Simulation summary

crystal  system  theory  remark  d$_{min}$(Mo–C) [Å]  length of the longest molybdenum–carbon bond [Å]  Mo(adsorbate)-O(surface) bond distance [Å]  shortest Mo(adsorbate)–Ru(surface) bond length [Å]  longest adsorbate–surface Mo–Ru bond [Å]  Δz above the uppermost heavy atom of the adsorbate-free surface [Å]
Ru(0001) with a quarter monolayer of atomic oxygen adsorbed at hcp hollows in a (2×2) arrangement  Mo atom (in C6H6Mo; bonded to 6 C, and to O and 3 Ru of the surface) of reacted Mo(C6H6)2 (split into C6H6Mo (on O and Ru) and C6H6 (with no bond to the surface)), surface coverage 0.99 nm⁻²  r2SCAN+rVV10  other products may be lower  2.30  2.36  2.08  2.46  2.95  0.9